Formula	System	Theory	Remark	Result
organosilicate glass (SiCOH) with CH3/Si = 2/3 (Si27C18O45H54 model)	one CH4 molecule, at the bottleneck of one simulation cell, centered 2.17 Å from the nearest atom of the unperturbed glass, shortest guest–host contact H···H 2.23 Å	rev-vdW-DF2 on r²SCAN+rVV10 geometries	not checked against measurements; the glass is a bond-switching model	overall permeation barrier along the optimal minimum-energy path (MEP) through the glass, referenced to the isolated gas species 0.19 eV; percolation barrier for diffusion through the glass, measured from the deepest site 0.44 eV
a-SiO2	one N2 molecule, bottleneck of one cell, ring = 7 Si + 7 O, d(bottleneck center–nearest atom) = 2.08 Å in the unperturbed host, guest–host d_min = 2.65 Å for N···O	PBE0-D3(BJ) on r²SCAN+rVV10 geometries	not checked against measurements; a learned potential made the glass	overall permeation barrier along the optimal minimum-energy path (MEP) through the glass, referenced to the isolated gas species 0.89 eV; percolation barrier for diffusion through the glass, measured from the deepest site 1.16 eV
hydrogenated amorphous carbon (a-C:H) with 36% H (modelled as C96H54)	one N2 molecule, at one cell's bottleneck, in a ring of 21 C atoms, centred 1.34 Å from the nearest atom of the undisturbed glass, closest contact N to H 2.03 Å	r²SCAN on r²SCAN+rVV10 geometries	not checked against measurements; the glass is a bond-switching model; for the intact gas, which may also react with the glass	overall permeation barrier along the optimal minimum-energy path (MEP) through the glass, referenced to the isolated gas species 1.66 eV; percolation barrier for diffusion through the glass, measured from the deepest site 1.74 eV
amorphous organosilica (SiCOH) with a quarter of its siloxane linkages replaced by Si-CH2-Si (represented by Si32C16O48H32)	one H2 molecule, at the bottleneck of one cell, ring of 8 Si, 2 C and 6 O atoms, centered 1.54 Å from the nearest atom of the unperturbed glass, shortest contact H–H 2.17 Å	r²SCAN on r²SCAN+rVV10 geometries	not checked against measurements; the glass is a bond-switching model; the top is approximate, as no saddle converged	overall permeation barrier along the optimal minimum-energy path (MEP) through the glass, referenced to the isolated gas species 0.33 eV; percolation barrier for diffusion through the glass, measured from the deepest site 0.37 eV
amorphous SiO2 with one OH group to six Si (modelled as Si36O75H6)	one CO molecule, at one cell's bottleneck, centred 2.33 Å from the nearest atom of the undisturbed glass, closest contact C to O 2.58 Å	rev-vdW-DF2 on r²SCAN+rVV10 geometries	not checked against measurements; the glass is a bond-switching model; what the saddle joins is unconfirmed	overall permeation barrier along the optimal minimum-energy path (MEP) through the glass, referenced to the isolated gas species 0.45 eV; percolation barrier for diffusion through the glass, measured from the deepest site 0.74 eV
amorphous SiOC (9 at.% C, no H, modeled as Si42C10O64)	one NH3 molecule, bottleneck in one glass model, ring made of 9 Si, 2 C and 7 O atoms, centred 1.71 Å from the nearest unperturbed host atom, closest guest–host contact N–Si at 1.90 Å	PBE0-D3(BJ) on r²SCAN+rVV10 geometries	not checked against measurements; the glass is a bond-switching model; for the intact gas, which may also react with the glass	overall permeation barrier along the optimal minimum-energy path (MEP) through the glass, referenced to the isolated gas species 0.33 eV; percolation barrier for diffusion through the glass, measured from the deepest site 1.66 eV
amorphous silicon nitride with 20 at.% incorporated H (SiN:H, simulated as Si44N62H26)	one Ar atom	PBE0-D3(BJ) on r²SCAN+rVV10 geometries	not checked against measurements; the glass is a bond-switching model	activation energy for permeation, from the gas phase to the top of the easiest path through the glass (median of 5 cells) 3.06 eV; median diffusion barrier over 5 cells (highest point on the lowest-barrier path through the glass, relative to the lowest-energy site) 2.67 eV
hydrogenated amorphous SiCN with 21 atomic percent hydrogen (simulated as Si46N32C26H28)	one NO molecule, bottleneck of a single cell, ring of 9 Si + 4 C + 5 N, center 1.43 Å from nearest unperturbed host atom, min. contact N–H 1.84 Å	PBE0-D3(BJ) on r²SCAN+rVV10 geometries	not checked against measurements; the glass is a bond-switching model; the search can miss sites where the gas takes an electron or reacts; for the intact gas, which may also react with the glass	overall permeation barrier along the optimal minimum-energy path (MEP) through the glass, referenced to the isolated gas species 1.81 eV; percolation barrier for diffusion through the glass, measured from the deepest site 1.81 eV